DFT results

[PBE] Ta6CN2 [P312, No. 149]: ρ = 15.28 g/cm^3, average nearest-neighbour interatomic distance = 2.170 Å, lattice constant a = 5.345 Å, c-axis lattice parameter = 4.944 Å, average distance from N to its 6 nearest neighbors = 2.171 Å, average distance from C to its 6 nearest neighbors = 2.175 Å
[revPBE] Al2ScN3 [P6_3mc, No. 186]: theoretical maximum gap around the Fermi energy = 3.255 eV, theoretical E_gap (HOMO-LUMO) = 3.255 eV